First-principles data

Q: What does r²SCAN give for the (31-1) surface of Ba2Sn3S8 [C2/m]?
A: The surface energy γ is 0.26 J/m².

Q: What does HSE06 give for V₁₆SnZr₇O₅₆ [R3̄]?
A: The theoretical E_g^SOC is 4.12 eV.

Q: What does r2SCAN (on a learned potential's structures, which DFT didn't relax again where its forces were small, with any size correction from that potential's own relaxations) give for HgCd2O3 [R-3m]?
A: The copper interstitial migration energy along the most favorable pathway is 0.684 eV.

Q: What does r2SCAN+rVV10 give for Mg3CdS4 [Cmmm]?
A: The magnetization M is 0.00 μB per atom.

Q: What does r²SCAN give for Zn₃Ag₂La [P6/mmm]?
A: The volume per atom is 19.2 Å³/atom.

Task: estimate the r²SCAN result for Ta₅Ba₂O₉ [P4/mmm].
Answer: bulk modulus B_0 207 GPa

Task: estimate the PBEsol result for Ru₂TaSc [Fm3̄m].
Answer: volume per atom 15.5 Å³/atom

Task: estimate the r²SCAN result for Ti₂Bi₅O₁₂ [C2/m].
Answer: theoretical band gap E_g 0.00 eV

Task: estimate the r²SCAN result for Ti₂P(101̄0) surface [P6̄2m].
Answer: adsorption energy of intact H₂O (r²SCAN) -0.97 eV

Task: estimate the r²SCAN result for Cd₃Mg₁₂PbTe₁₆ [I4̄3m].
Answer: ε_elec from r2SCAN 5.65

Task: estimate the r²SCAN result for CuSb₃(0001) surface [R3̄m].
Answer: r²SCAN adsorption energy of H 0.37 eV, r2SCAN-calculated adsorption energy E_ads for OOH 3.831 eV and r2SCAN adsorption energy of H relative to that of OOH -3.46 eV

Task: estimate the RPBE result for NiGdGe(101) surface [Pnma].
Answer: energy of oxygen adsorption with the revised Perdew–Burke–Ernzerhof (RPBE) functional -1.594 eV

Q: What does r2SCAN+rVV10 give for AlNdBa₂O₅ [P2₁]?
A: The density is 5.89 g cm⁻³ and the energy relative to competing phases is 13 meV/atom.

Q: What does r²SCAN give for ilmenite-type zinc metatitanate(0001) surface (on: anion)?
A: The energy of adsorption E_ad of H bound to an anion is 0.93 eV.

Q: What does r2SCAN+rVV10 give for Bi₂In₅Te(110) surface [I4/mcm]?
A: The WF is 4.03 eV.

Q: What does r²SCAN give for SrCs₂F₄ [I4/mmm]?
A: The density is 4.26 g cm⁻³, the energy relative to competing phases is 19 meV/atom and the atomisation energy per atom is 4.38 eV per atom.